* M'-type TbTaO4: r2SCAN, with a core hole average O 1s binding energy (core-hole method) 527.92 eV, maximum O 1s BE difference between sites 0.33 eV
* monoclinic LiBO2: r2SCAN optical permittivity ε_opt 2.50, lowest optical phonon frequency ω_opt(Γ) 102 cm⁻¹, highest Γ-point phonon frequency including LO–TO splitting 1603 cm⁻¹, total hyperbolic bandwidth 748 cm⁻¹, frequency of the softest polar mode 347 cm⁻¹
* monoclinic Nb2Mo2O11 in C2: r2SCAN+rVV10 net magnetization 0.00 μ_B/atom
* monoclinic Cd(NH3)2Cl2 in C2/m: r2SCAN+D4 mass per unit volume 2.74 g/cc, formation energy with respect to competing phases -66 meV per atom